V on Y's site in YSi3N5 [P212121] was studied in r2SCAN with HSE06 band edges (remark: further charges may be stable), where its emission width at 300 K (hole capture at charge -1) equals 0.57 eV.
Within DFT-HSE06, W(Ta) in SrGaTaO5 [C2/c, No. 15] is found to have a transition level above valence band (+1/0) of 3.67 eV, a transition level below conduction band (+1/0) of 1.56 eV, a transition level above valence band (0/-1) of 4.39 eV, a transition level below conduction band (0/-1) of 0.84 eV, a transition level above valence band (-1/-2) of 5.18 eV and a transition level below conduction band (-1/-2) of 0.04 eV.
S vacancy in Ag3NbSe2S2 [Cmm2] (in the growth that favours it most) was studied in r2SCAN+rVV10 with HSE06 band edges, where its formation energy with Fermi level in mid gap equals 2.05 eV.
the Ba2BiScO6(100) surface [Fm-3m, No. 225] (outermost layer BiScO4, subsurface Ba2O2, from the bulk band edges) was studied in DFT-r2SCAN, where its electron affinity equals 3.5 eV.
Within DFT-r2SCAN, the (101) surface of BaAgSF [P4/nmm] (ending in S over AgF) is found to have a surface energy of 0.6 J/m².
Va(Sr) in SrSnSi3O9 [P-6c2, No. 188] (optimal growth conditions for forming the defect) was studied in r2SCAN with HSE06 band edges (remark: further charges may be stable), where its formation energy with Fermi level in mid gap equals 2.58 eV.
Within DFT-r2SCAN, the YbAg2(101) surface [I4/mmm, No. 139] (outermost layer Yb, subsurface Ag and, on the other side, outermost layer Ag, subsurface Ag) is found to have a mean surface energy of 1.12 J/m² and a mean tensile surface stress averaged over directions of 0.7 N/m.
the SrBi2O6(10-11) surface [P-31m, No. 162] (outermost layer O, subsurface O and Bi, from the bulk band edges) was studied in DFT-HSE06, where its ionization potential equals 8.5 eV.
the G-phase Ta6Co16Si7(111) surface (outermost layer Co, subsurface 3 Co) was studied in DFT-r2SCAN, where its work function equals 4.5 eV.
Va(Au) in BaAu2P4 [Fddd, No. 70] was studied in r2SCAN with HSE06 band edges, where its transition level above valence band (0/-1) equals 0.08 eV and its transition level below conduction band (0/-1) equals 0.60 eV.
A random alloy of CaAl1.5Ga2.5O7 [C2/c, No. 15] was studied in DFT-r2SCAN, where its volume equals 13 Å³ per atom.
Within DFT-r2SCAN, a random alloy of Ca2Ga0.214Al1.786O5 [Ima2, No. 46] is found to have a mixing energy of 1.2 meV/atom, an interaction parameter of 0.059 eV per shared site, a density of 3.62 g/cm³ and a volume above Vegard's law of 0.1 %.
Within r2SCAN+rVV10, the (100) surface of Mg3ZnTe4 [P-43m] (ending in half a plane of Mg over 2 Te) is found to have a surface energy of 0.6 J/m².
Within r2SCAN+rVV10, a neutral Br vacancy in CsCu2Br3 [Cmcm] (site 4c at 0 0.63 0.25, Br-rich) is found to have a defect formation energy of 2.7 eV.
Within r2SCAN+U, the MnGeO4(100) surface [Cmmm, No. 65] (outermost layer O, subsurface MnGeO2) is found to have a surface energy of 1.3 J/m².
the IrF3(0001) surface [R-3c, No. 167] (outermost layer a half layer of Ir, subsurface 3 F, from the bulk band edges) was studied in DFT-r2SCAN, where its ionization potential equals 7.2 eV.
Within DFT-HSE06, Zn on Ga's site next to interstitial H in InGaZnO4 [P2/m] (an ordered alloy) is found to have a net spin moment (charge +1) of 1 μB and a net spin moment (charge 0) of 0 μB.
Sb2Te3 [P-3m1, No. 164] was studied in DFT-HSE06, where its theoretical layer band gap equals 1.08 eV.
the Cs2LiLuCl6(111) surface [Fm-3m, No. 225] (outermost layer a half layer of Li, subsurface CsCl3, from the bulk band edges) was studied in r2SCAN+rVV10, where its electron affinity equals 1.1 eV.
the ordered Ba0.8Ca0.2S(10-14) surface [R-3m, No. 166] (outermost layer S, subsurface Ba, S and Ba, from the bulk band edges) was studied in r2SCAN+rVV10, where its electron affinity equals 3.0 eV.
Neutral Va(W) in D019 WIr3 [P6_3/mmc, No. 194] (W-rich growth conditions) was studied in DFT-r2SCAN, where its unrelaxed formation energy equals 2.39 eV and its change of net moment equals 0.0 μB.
Within DFT-r2SCAN, the Mg2HgZnS4(110) surface [I-42m, No. 121] (outermost layer S, subsurface 2 Mg, from the bulk band edges) is found to have an ionization potential of 6.2 eV.
Within r2SCAN+rVV10, the C24H24Cl6Cu2N4O8(010) surface [P-1, No. 2] (outermost layer 2 N (out of N2Cl), subsurface a half layer of H, C2H (out of C3OH), H, C, C, H (out of HCl), C, C (out of CH), 2 H (out of CH2), CH, C (out of CH), CH (out of CH2) and CH, from the bulk band edges) is found to have an ionization potential of 5.5 eV.
Within r2SCAN with HSE06 band edges, Si(B) in Cu2AlBSe4 [I-4, No. 82] is found to have a zero phonon line (hole capture at charge -1) of 1.41 eV, a relaxation energy (hole capture at charge -1) of 0.39 eV, an emission peak if radiative (hole capture at charge -1) of 1.02 eV and an emission width at 300 K (hole capture at charge -1) of 0.34 eV.